Within vdW-DF, a neutral vacant lanthanum site (Va_La) (3-fold site) in LaB₂C (space group R3̄m, rhombohedral) (calculated in a cell of 48 atoms) is found to have a near-Fermi-level density of states (DOS, window half-width ≈ 0.4 eV) of 0.304 states/eV per atom. Within DFT-HSE06, a silver-for-nickel substitution (Ag_Ni) (site 5 of 5) in Co₂Pd₇Ni₅ (space group P3m1, trigonal) (doped with 20% silver) (remark: doubtful: the cell isn't fully relaxed) is found to have a near-Fermi-level density of states (DOS, window half-width ≈ 0.4 eV) of 0.437 states/eV per atom, a spin polarization ratio near the Fermi energy of -42.81 %, a total spin magnetic moment of the cell of 10.99 Bohr magnetons and a largest atomic spin magnetic moment of 2.443 Bohr magnetons. Fe substituting for Pt (next to 3 Mg, 5 Pd and 4 Pt) in Mg2Pt3Pd2 (space group C2/m) (1 in 12) was studied in DFT-r2SCAN, where its near-Fermi-level density of states (DOS, window half-width ≈ 0.4 eV) equals 0.529 states/eV per atom, its spin polarization ratio near the Fermi energy equals -11.63 %, its total spin magnetic moment of the cell equals 4.282 Bohr magnetons and its largest atomic spin magnetic moment equals 3.497 Bohr magnetons. Within DFT-PBEsol, Nb₂Mo₃Si₁₀ (space group Fmmm, orthorhombic) is found to have a near-Fermi-level density of states (DOS, window half-width ≈ 0.4 eV) of 0.246 states/eV per atom, an arithmetic mean of the Voigt and Reuss shear moduli of 162.2 GPa, an E_Hill of 384.4 GPa, a Poisson's ratio ν_H in the Hill approximation of 0.185, a polycrystalline longitudinal sound velocity of 8.311 km/s and a transverse elastic wave velocity in the polycrystal of 5.165 km/s. Within DFT-r2SCAN, Ti₃SnH (space group Pm3̄m, cubic) is found to have a near-Fermi-level density of states (DOS, window half-width ≈ 0.4 eV) of 0.944 states/eV per atom. Within r2SCAN+SOC, Cs₂NaWF₆ (space group Fm3̄m, cubic) (remark: doubtful: the average over energy may be far from the value at the Fermi level itself, and can even change the other way) is found to have a near-Fermi-level density of states (DOS, window half-width ≈ 0.4 eV) of 0.628 states/eV per atom. Ti₄CuSi₄ (space group C2/m, monoclinic) was studied in DFT-HSE06, where its near-Fermi-level density of states (DOS, window half-width ≈ 0.4 eV) equals 0.337 states/eV per atom. In substituting for Au in BaMgAu2Ga (space group I-4m2) (1 in 10) was studied in r2SCAN+SOC, where its near-Fermi-level density of states (DOS, window half-width ≈ 0.4 eV) equals 0.507 states/eV per atom.